DFT results

## bilayer of GaSe-type Ga2SSe (S-Ga-Ga-Se from the bottom) on GaSe midway between AbbA BccB and AbbA CaaC stacking, stacking written from the bottom layer up, anion sites capitalized, lattice mismatch fully accommodated by strain
rev-vdW-DF2 results
remark: not checked against measurements; sensitive to the choice of valence shells
relative energy with respect to AbbA BccB stacking: 15.93 meV per unit cell
vertical distance between the nearest atomic planes of adjacent layers: 3.283 Å

## a bilayer of GaSe-type Ga2SSe (S-Ga-Ga-Se from the bottom) on GaS in AbbA CaaC stacking, sites lettered from the bottom, anions in capitals, strained to a common lattice
optB86b-vdW results
remark: not checked against measurements; sensitive to the choice of valence shells
relative energy with respect to AbbA BccB stacking: 0.24 meV per unit cell
vertical distance between the nearest atomic planes of adjacent layers: 3.112 Å